Computed values

[MS1] BiPtBa [P-6m2], H_i× center, 24-atom cell, from the pure elements (remark: doubtful: it includes the strain energy of another functional's geometry): energy of formation = 0.07 eV
[PET-OMAD-S (machine-learned potential)] MoNbAs3 [Cm]: atomic volume = 17.7 Å3/atom
[HSE06 hybrid DFT] MoNi5 [Cmmm], (100) surface, 3.6 Å film: work function Φ = 4.91 eV
[HSE06 hybrid DFT] Ag3Hf [P4/nmm]: computed band-gap energy = 0.00 eV
[DFT (PBEsol)] (010)-oriented Ga2Ca3Ge2 surface [Immm], 8.9 Å film: computed band-gap energy = 0.00 eV
[r2SCAN meta-GGA] TiAu2 [I4/mmm], (101) surface, 12.7 Å film: net magnetization = 0.24 μB/atom
[rVV10] Au2RhNb2 [Immm]: mean density of states in a window of roughly ±0.2 eV centred on E_F = 0.714 states/eV per atom
[HSE06 hybrid DFT] ordered In0.5Al0.25Ga0.25Se [P1]: computed band-gap energy = 0.70 eV
[EAM (force field)] Cu6NiPt5 [Immm]: wavenumber of the lowest-lying optical phonon at the Brillouin zone centre (negative if imaginary) = 67.78 1/cm
[HSE06 hybrid DFT] (11-20)-oriented Al2NiSr surface [R3m], 8.4 Å film: computed band-gap energy = 0.00 eV
[HSE06 hybrid DFT] FeCsI4 [P21/c], Te_I center (site 4 of 4), 1 in 16 (remark: not the ground state): computed widest band gap in the vicinity of the Fermi level = 0.920 eV, computed energy of the lowest unoccupied state relative to the highest occupied state = 0.920 eV, net spin magnetic moment per cell = 19 μ_B, largest local magnetic moment (spin contribution) = 3.846 μ_B
[DFT-LDA] (010)-oriented Ag2K2GeSe4 surface [Fddd], 10.2 Å film: electron affinity (EA) = 3.96 eV
[DFT (PBEsol)] inverse Heusler Mn2CoGe [F-43m] (remark: doubtful): mean density of states in a window of roughly ±0.2 eV centred on E_F = 0.837 states/eV per atom, Fermi velocity averaged over the Fermi surface = 1.237 10⁵ m/s, spin polarization P close to the Fermi level = 97.01 %, largest local magnetic moment (spin contribution) = 2.651 μ_B
[HSE06 hybrid DFT] RuLaSi2 [P21/m], Ba_La center, 1 in 8: mean density of states in a window of roughly ±0.4 eV centred on E_F = 0.309 states/eV per atom
[r2SCAN meta-GGA] (100)-oriented Pt4Fe surface [I4/m], 12.2 Å film: mean density of states in a window of roughly ±0.2 eV centred on E_F = 0.982 states/eV per atom, spin polarization P close to the Fermi level = -27.91 %, largest local magnetic moment (spin contribution) = 3.591 μ_B
[BLYP] MoCrCaO6 [Cm]: net magnetization = 0.22 μB/atom